Formula & Space group & System & Theory & Remark & Volume [Å³/atom] \\
\hline
MnTiVSe$_{4}$ & Cm, No. 8 & spins parallel & WC & doubtful: the cell may not be fully relaxed & 19.2 \\
KZr3O6 & Cm & - & SevenNet-l3i5 (machine-learned potential) & - & 13.9 \\
CaZr2Mo & P4/mmm & - & TM & - & 24.6 \\
Y$_{4}$PtAl$_{3}$ & Pmm2, No. 25 & - & DFT-r2SCAN & - & 24.2 \\